DFT results

[r²SCAN with a full core hole] amorphous InGaZnO4, O atom (neighbours Ga at 1.87 Å (which has 4 O), In at 2.09 Å (6 O), In at 2.13 Å (5 O), Zn at 2.31 Å (5 O)), defect-free quenched model 7 in its rearranged, lower-energy state, convolved with a 1 eV broadening function, energy axis calibrated on the observed ZnO peak (remark: such values missed their lab check; a learned potential made the glass): E_onset (O K-edge, σ = 0.25 Mb) = 532.26 eV, center of gravity of the O K-edge absorption from 528 to 548 eV = 538.58 eV, photon energy of the 1st of 2 absorption maxima at the oxygen K edge = 533.9 eV, energy position of oxygen K-edge XANES peak 2 of 2 = 538.7 eV